Compound  System  Theory  Remark  Surface-normal component of the infrared intensity per cell [km/mol]
bare Ir(111)  band of the C-C stretch of CH bonded to two C and Ir (mixed with the bend of CH bonded to two C and Ir; the 2nd highest in wavenumber of 3 such; one mode per cell) at the reacting site after the step RuCp2 → Ru(C5H5)* + C5H5*, 1.0 nm² cell  PBEsol  not checked against measurements; the product may have lower forms  0.0
α-cristobalite SiO2(101) with 4.9 single silanols per nm²  band of the O-H stretch of weakly hydrogen-bonded OH bonded to Si (one mode per cell) at the reacting site after the step O-H* + SiMe3(NC4H8) → O-SiMe2(NC4H8)* + CH4, 1.6 nm² cell  rev-vdW-DF2  not checked against measurements; the product may have lower forms  5.6